Formula; Symmetry; Case; Theory; Remark; Result
polar orthorhombic hafnium dioxide; Pca21; point defect C_O, charge +3, spin 1/2, on the O site with 4 Hf at a mean 2.18 Å, about C1 symmetry, nucleus: Hf with 7 O at 2.03 to 2.28 Å, 4.77 Å from the atom with the most spin; PBEsol on HSE06 geometries; the electron may be partly the host's own; net spin on the atom (in its Voronoi cell) 0.006 electrons
wurtzite aluminium nitride; -; point defect C_N, charge +1, spin 1, about C1 symmetry, nucleus: Al with 3 N at 1.86 to 1.89 Å and 1 C at 1.97 Å, 1.97 Å from the atom with the most spin; DFT-HSE06; -; "net spin on the atom (in its Voronoi cell) 0.007 electrons; net s spin on the atom (in its PAW sphere) -0.005 electrons; net p spin on the atom (in its PAW sphere) -0.005 electrons; net d spin on the atom (in its PAW sphere) 0.007 electrons"
4H-carborundum; P63mc; point defect Fe_Si, 4H polytype, charge 0, spin 2, on the hexagonal site of Si, about Cs symmetry, nucleus: Fe with 4 C at 1.98 Å, part of the defect and with the most spin; DD-PBE0 on HSE06 geometries; -; net spin on the atom (in its Voronoi cell) 3.445 electrons
quartz (silicon dioxide); P3221; F_O–V_O pair, charge 0, spin 1/2, about C1 symmetry, nucleus: Si with 2 O at 1.65 Å and 1 Si at 2.40 Å, part of the defect and with the most spin; DD-PBE0 on HSE06 geometries; -; net spin on the atom (in its Voronoi cell) 0.608 electrons
diamond cubic elemental silicon; -; Ge_Si–Zn_Si pair, charge +1, spin 3/2, about C3v symmetry, nucleus: Si with 3 Si at 2.35 to 2.36 Å and 1 Ge at 2.39 Å, 3.95 Å from the atom with the most spin, mean of 3 alike; r²SCAN on HSE06 geometries; "the ground state is unsure; probably depends on the cell's size; sensitive to the k-mesh"; net spin on the atom (in its Voronoi cell) 0.040 electrons
Si2N2O; Cmc21; C on N's site next to C on N's site, charge +1, spin 1/2, about C1 symmetry, nucleus: Si with 1 O at 1.62 Å, 2 N at 1.71 to 1.72 Å and 1 C at 1.83 Å, 1.83 Å from the atom with the most spin; PBEsol on HSE06 geometries; this charge is never the stable one; net spin on the atom (in its Voronoi cell) 0.009 electrons
rutile stannic oxide; P42/mnm; point defect Ga_Sn, charge +1, spin 1, about C2v symmetry, nucleus: Sn with 6 O at 2.06 to 2.07 Å, 4.68 Å from the atom with the most spin, mean of 2 alike; r²SCAN on HSE06 geometries; -; net spin on the atom (in its Voronoi cell) -0.001 electrons
ordered Hf0.5Zr0.5O2; Pc; point defect La_Hf, polar orthorhombic phase, Hf and Zr in alternate (001) planes, charge +1, spin 1, about C1 symmetry, nucleus: Hf with 7 O at 2.02 to 2.25 Å, 7.2 Å from the atom with the most spin; DFT-HSE06; "a lower, rearranged state exists; the defect's images may have set the spin's place"; "net spin on the atom (in its Voronoi cell) -0.012 electrons; net s spin on the atom (in its PAW sphere) -0.001 electrons; net d spin on the atom (in its PAW sphere) -0.012 electrons"
beta-trisilicon tetranitride; -; V_N–H_i pair, charge -1, spin 1/2, on the N site with 3 Si at a mean 1.74 Å, about C1 symmetry, nucleus: Si with 4 N at 1.73 to 1.74 Å, 3.08 Å from the atom with the most spin; PBEsol on HSE06 geometries; this charge is never the stable one; net spin on the atom (in its Voronoi cell) 0.016 electrons
hafnon (hafnium orthosilicate); -; N_O–V_O pair, charge 0, spin 1/2, about Cs symmetry, nucleus: Hf with 7 O at 2.04 to 2.23 Å, 3.71 Å from the atom with the most spin; DD-PBE0 on HSE06 geometries; this charge is never the stable one; net spin on the atom (in its Voronoi cell) 0.112 electrons
zinc-blende Si0.5Ge0.5; F-43m; V_Si–H_i pair, an ordered alloy, charge -2, spin 1/2, about Cs symmetry, nucleus: Si with 4 Ge at 2.40 to 2.42 Å, 6.3 Å from the atom with the most spin, mean of 2 alike; r²SCAN on HSE06 geometries; -; net spin on the atom (in its Voronoi cell) 0.018 electrons